Calculated properties

LaRhNP (1 0 0) (P4/nmm, tetragonal), film 5.8 angstroms in thickness
functional: r²SCAN
work function: 2.95 eV

ordered Zr2Ge0.5Si0.5 (1 0 1) (P4/mcc, tetragonal), film 6.2 angstroms in thickness
functional: r2SCAN+SOC
density of states within about 0.2 eV of the Fermi level: 0.877 states/eV per atom

MnNbO4 (I-4m2, tetragonal)
functional: GGA-PBEsol
volume: 11.9 Å³/atom

Pd7B3 (P63mc, hexagonal), C_B, 1 in every 12 substituted
functional: HSE06
density of states within about 0.4 eV of the Fermi level: 0.264 states/eV per atom

Zn2GeTe4 (1 0 1) (I-42m, tetragonal), film 21.3 angstroms in thickness
functional: WC
remark: doubtful: it includes the strain energy of another functional's geometry
surface energy: 0.33 J/m2

B5P2AsSb2 (C2, monoclinic), Se_Sb, 1 in every 8 substituted
functional: SevenNet-l3i5 (machine-learned potential)
substitution energy: -0.67 eV

BaCuBiTe3 (0 1 0) (P21/m, monoclinic), film 4.4 angstroms in thickness
functional: GGA-PBEsol
electron affinity: 3.36 eV

Ti5CrN6 (0 1 0) (C2/m, monoclinic), film 13.3 angstroms in thickness
functional: PET-OMat-S (machine-learned potential)
remark: not the ground state
surface energy: 2.50 J/m2

Cs2MnBr6 (Fm-3m)
functional: GGA-PBEsol
lowest optical phonon at the zone centre (negative if imaginary): 43.38 cm⁻¹

Mg5Zn2In (Fmmm, orthorhombic), O_i⁰, 32-atom supercell
functional: MS1
density of states within about 0.4 eV of the Fermi level: 0.365 states/eV per atom

Ta3B2 (P4/mbm), Fe substituting for Ta (12-fold site), 1 in 18
functional: r2SCAN+rVV10
substitution energy: 0.68 eV

SiAs2, 2D slab
functional: HSE06
lattice constant a: 3.641 Å
lattice constant b: 10.56 Å
height between the outermost atoms: 5.944 Å

Cr2Ir3Rh9Pd2 (Fmm2, orthorhombic)
functional: PET-OMat-S (machine-learned potential)
bulk modulus: 238 GPa

SrPb2Ti3O9 (Pm, monoclinic), Nb_Ti (site 2 of 3), 1 in every 6 substituted
functional: GGA-PBEsol
substitution energy: 1.45 eV

RhAuIn4 (P4/mmm, tetragonal)
functional: SevenNet-0 (machine-learned potential)
volume: 23.4 Å³/atom

Mo3S4 (R-3, rhombohedral), Sb_Mo, 1 in every 12 substituted
functional: r2SCAN+rVV10
substitution energy: 3.69 eV